Calculated properties

With r2SCAN, we obtain for LiBa2Ag4Al5 (space group Amm2) a unscreened plasma energy of free electrons of 2.87 eV, a least unscreened plasma energy over polarisations of 2.75 eV, a lowest plasmon of 10.44 eV, a plasmonic quality −ε1/ε2 at 633 nm of 0.10, a sunlight absorbed by an opaque piece of 41 % and a daylight through a 10 nm film of 22 %.
Calculations on YFeCrO5 (space group P2_1/c) with r2SCAN+U yield an electron density of states mass of 2.2 m_e, an effective density of conduction states at 300 K of 8.2e+19 per cm³, a distance to the next conduction band of its spin of 0.09 eV, a distance to the conduction bottom of the other spin of 1.66 eV, a hole mass of 1.4 m_e and a hole density of states mass of 1.1 m_e.
Calculations on vanadium monosulfide (space group Cmcm) with r2SCAN yield a mean spins with what they induce (V) of 2.61 μB.
With r2SCAN+U, we obtain for CH3CeO7S (space group P4_3) a field gradient Vzz (C) of 4.44 ×10²¹ V/m², a field gradient's asymmetry (C) of 0.55, a field gradient Vzz (S) of 0.78 ×10²¹ V/m², a field gradient's asymmetry (S) of 0.72, a quadrupole coupling size (S) of 1.30 MHz and a highest NQR line (S) of 0.705 MHz.
With r2SCAN+rVV10, we obtain for YCu2Sb2O4S2 (space group I4/mmm) a resistivity times mean free path along worst axis of 329 ×10⁻¹⁶ Ω m².
Calculations on ScTaCo2Sb2 (space group Pmn2_1) with r2SCAN yield an energy of formation of -0.58 eV/atom.
Calculations on Ag2VO(P2O7) (space group P2_1/c) with r2SCAN+U yield a nearest neighbours (P–O) of 1.52 Å, a nearest neighbours (V–O) of 1.64 Å and a nearest neighbours (Ag–O) of 2.28 Å.
With r2SCAN+rVV10, we obtain for C13H7Cl3O3 (space group P-1) an electron mass (at 4° from b) of 2.2 m_e and an electron mass (at 14° from the normal to the ab plane) of 11 m_e.
With r2SCAN, we obtain for YPtSn2 (space group Cmcm) a density of 9.15 g/cm³.
With r2SCAN+rVV10, we obtain for the 119Sn Mössbauer spectrum of LaAgSnTe3 (space group P21/m) an isomer shift against CaSnO3 or SnO2 (Sn) of 3.70 mm/s, a quadrupole splitting (Sn) of 0.50 mm/s, a field gradient Vzz (Sn) of -5.90 ×10²¹ V/m² and a field gradient's asymmetry (Sn) of 0.33.
With r2SCAN, we obtain for La2Mn2Ni15 (space group R-3m) a resistivity times mean free path along worst axis of 20.2 ×10⁻¹⁶ Ω m² and a spin polarisation of current of 55 %.
With r2SCAN shifted to the HSE06 gap, we obtain for Cs2CdV2O6Cl2 (space group Cm) an onset of direct absorption at 1 per μm of 4.41 eV, a calculated onset above band gap of 0.23 eV, an onset of direct absorption at 10 per μm of 4.60 eV, a direct absorption at 589 nm of 0.00 per μm and an efficiency of an ideal solar cell 0.5 μm thick by direct absorption of 0.0 %.
Calculations on GaTeSe2 (space group Pm) with r2SCAN+rVV10 shifted to the HSE06 gap yield a refractive index at long wavelengths of 3.16, an electronic permittivity of 9.97, a refractive index at 589 nm of 3.94, a birefringence at long wavelengths of 0.257, a birefringence at 589 nm of 0.538 and an onset of direct absorption at 1 per μm of 1.56 eV.
Calculations on Mg3VBr8 (space group R-3m) with r2SCAN+U+rVV10 yield a Curie Weiss temperature of -6.8 K.
With r2SCAN, we obtain for Pd3CuZn4 (space group P4/mmm) a reflectance (450 nm) of 49 %, a reflectance (550 nm) of 62 %, a reflectance (633 nm) of 73 % and a reflectance (650 nm) of 75 %.
Calculations on Y3RhPd2 (space group Cmmm) with r2SCAN yield a mean Bader charge (Y) of 1.64 e, a mean Bader charge (Rh) of -1.78 e and a mean Bader charge (Pd) of -1.57 e.
With r2SCAN, we obtain for V12ZnSn3 (space group Pmmm) a nearest neighbours (V–V) of 2.39 Å, a nearest neighbours (V–Zn) of 2.70 Å and a nearest neighbours (V–Sn) of 2.78 Å.
With r2SCAN, we obtain for Sr7Y6SeF30 (space group R-3) an electron mass (in the ab plane) of 18 m_e.
With r2SCAN, we obtain for Mg2Rh (space group P-62m) a nearest neighbours (Mg–Rh) of 2.61 Å.
Calculations on KEu(SeO4)2 (space group P-1) with HSE06 yield a calculated band gap of 3.11 eV.
With r2SCAN+rVV10, we obtain for the 121Sb Mössbauer spectrum of La5SbTe5 (space group C2/m) an isomer shift against InSb (Sb) of 1.18 mm/s, a quadrupole coupling (Sb) of -0.95 mm/s, a field gradient Vzz (Sb) of 2.16 ×10²¹ V/m² and a field gradient's asymmetry (Sb) of 0.32.
With r2SCAN, we obtain for Mg2Au4AlSn (space group R-3m) a plasma frequency of 6.53 eV, a rms Fermi velocity of 10.6 ×10⁵ m/s, a resistivity times mean free path of 12.6 ×10⁻¹⁶ Ω m², a lowest plasma frequency of 6.44 eV, a highest plasma frequency of 6.57 eV and a resistivity times mean free path along best axis of 12.5 ×10⁻¹⁶ Ω m².
With r2SCAN shifted to the HSE06 gap, we obtain for Pr5C2Cl9 (space group P-1) a refractive index at 589 nm (at 50° from b) of 2.39, a refractive index at 589 nm (at 20° from a) of 2.45 and a refractive index at 589 nm (nearly perpendicular to the ab plane) of 3.07.
Calculations on cadmium sulfite (space group P2_1/c) with r2SCAN shifted to the HSE06 gap yield a refractive index at 589 nm (at 46° from c) of 1.80, a refractive index at 589 nm (along b) of 1.84 and a refractive index at 589 nm (at 41° from a) of 1.86.
Calculations on Ba2NpO2(PO4)2 (space group C2/m) with HSE06 yield a calculated band gap of 3.70 eV.
Calculations on C2H24Co2N22O8 (space group P-1) with r2SCAN+rVV10 yield an electrons per atom (filled shells, Co 3d) of 7.4, a band centre from the valence band top (filled shells, Co 3d) of -0.99 eV, an electrons per atom (filled shells, C 2p) of 2.1, a band centre from the valence band top (filled shells, C 2p) of -5.91 eV, an electrons per atom (filled shells, O 2p) of 4.4 and a band centre from the valence band top (filled shells, O 2p) of -3.44 eV.
With r2SCAN, we obtain for CaNb2F11 (space group Ibam) a log moment slope with log volume of 0.04 and a hydrostatic bulk modulus of 64.6 GPa.
With r2SCAN, we obtain for V3CrCo12 (space group P4/mmm) an energy of formation of 0.02 eV/atom.
Calculations on OsOCl2 (space group Immm) with r2SCAN+rVV10 yield a mean electron mass of 0.33 m_e.
Calculations on RhAl6Si2 (space group P-62m) with r2SCAN yield a shear modulus of 68.4 GPa, a Young's modulus of 169 GPa, a Poisson ratio of 0.24, a density of 3.75 g/cm³, a hydrostatic bulk modulus of 106 GPa and a universal anisotropy index of 0.08.
Calculations on Na5MnI8 (space group Cmmm) with r2SCAN+U+rVV10 yield a volume of 35.3 Å³/atom.
With r2SCAN, we obtain for GdRhTe (space group F-43m) a sizes of spin moments (with spin-orbit coupling, Gd) of 7.02 μB, a sizes of spin moments (with spin-orbit coupling, Rh) of 0.16 μB and a net spin moment (with spin-orbit coupling) of 6.97 μB per formula unit.